Ba2HgPb (Fm-3m) / HSE06 / calculated band gap 0.08 eV
Li2Cu2TeO6 (C2/m) / r2SCAN / calculated band gap 1.60 eV
Li4SnS4 (P42/nmc) / TASK / calculated band gap 4.09 eV; vs observed: Li4SnS4 (orthorhombic, Pnma): band gap 3.54 eV
NaYCl₄ (P2/c, #13) / r²SCAN0 / calculated band gap 7.22 eV
Sr₂As₂O₂Se₃ (C2, #5) / DD-r²SCANH with spin-orbit coupling / calculated band gap 2.28 eV
K₂CoPdF₆ (Fm3̄m, #225) / r²SCAN+U / calculated band gap 1.66 eV
Cd₂InGe₂N₅ (C222₁, #20) / HSE06 / calculated band gap 1.59 eV
RhVO4 (P21/c) / HSE06 / calculated band gap 0.51 eV
Rb₃LaBr₆ (R3̄, #148) / r²SCAN0 / calculated band gap 6.82 eV
Ba₃In₂S₅Cl₂ (Amm2, #38) / r2SCAN / calculated band gap 2.19 eV
Mg₅Ag₈ (I4/m, #87) / r2SCAN / calculated band gap 0.00 eV
Na₃CuC₄ (R3m, #160) / DD-r²SCANH with spin-orbit coupling / calculated band gap 5.05 eV
TlAg₃Se₂ (P3̄m1, #164) / HSE06 / calculated band gap 2.04 eV
Lu2TiWO8 (P2) / r²SCANh / calculated band gap 4.25 eV
Hf₄O₅S₃ (R3, #146) / GW (G0W0 from r²SCAN) / calculated band gap 4.64 eV
Ba₂SbI (R3̄m, #166) / HSE06 / calculated band gap 1.50 eV